tetragonal Sc₅Co₄Si (scandium cobalt silicide) [P4/mmm] by HSE => calculated energy band gap 0.0 eV
trigonal NbMo₃Se₂Te₆ [P3m1] by rev-vdW-DF2 => calculated energy band gap 0.0 eV
tetragonal intermetallic BaSr₄Y₄ [I4/mmm], lattice fixed to that of BaSr₄Ca₄ by WC => calculated energy band gap 0.0 eV
1T-PtS2 [P-3m1], +2.25% shear strain between [11-20] and [0001] by HSE06+D3 => calculated energy band gap 1.3 eV [lab value: unstrained PtS2 (P-3m1): band gap 0.95 eV (layer-type structure)]
monoclinic Li₅AgO₄ (lithium silver oxide) [C2/m] by HSE => calculated energy band gap 2.9 eV
tetragonal BaTiO3 [P4mm] by MN15 => calculated energy band gap 5.1 eV [lab value: band gap 3.3 eV (n-type)]
rhombohedral AgGaS₂ (silver gallium sulfide) [R3m] by HSE => calculated energy band gap 1.7 eV [lab value: AgGaS2 (I-42d): band gap 2.62 eV (298 K)]
Sn2ReS3Se3 [Cm] by HSE => calculated energy band gap 0.0 eV
tetragonal LaNiAs₂ (lanthanum nickel arsenide) [P4/nmm], (001)-plane biaxial strain: +2% by HISS+SOC => calculated energy band gap 0.0 eV
NbSnS3Se [Pm] by PBEsol+DMFT => calculated energy band gap 0.0 eV
orthorhombic KTlCdSnSe₄ [I222] by HSE => calculated energy band gap 2.7 eV
C2H4N2O2 [P21/c] by vdW-DF-cx => calculated energy band gap 3.6 eV